Calculated properties

* AlCoFeMnSc2 (P2/m), 2 + 2 superlattice: DFT (PBEsol) mean nearest-neighbour (NN) distance of manganese for a coordination number of 6 2.465 Å, mean nearest-neighbour (NN) distance of iron for a coordination number of 6 2.454 Å